[rev-vdW-DF2] SiH3CH3 adsorbed on the PF3-precovered Si-terminated CoSi2(111) surface (1.8 PF3/nm²), slab cell with a surface area of 1.12 nm²: C-H bond length within the adsorbate = 1.10 Å, C-Si bond length within the adsorbate = 1.88 Å, longest Si-H bond length within the adsorbate = 1.50 Å